Calculated properties

When a nonpolar o-phase (Pbcn) HfO$_2$ (010) film with 2 layers of metal ions and vacuum on both sides (indexed with a = 4.9 Å, b = 5.7 Å, c = 5.2 Å, no adsorbates) is calculated with r²SCAN+rVV10 (remark: not checked against measurements), the longitudinal surface stress along the 4.90 Å edge of the surface cell (negative if compressive) is 1.10 N/m, the surface stress perpendicular to the 4.90 Å cell edge (tensile positive) is 3.25 N/m and the surface shear stress magnitude along the 4.90 Å cell vector is 5.32 N/m.